{"formula": "WMo2S2Se4", "sg": "Cm", "xc": "GFN1-xTB (tight binding)", "remark": "doubtful: it relaxed to a cell whose proportions differ from the given one's by over 8%", "electron band mass [mₑ]": 1.10}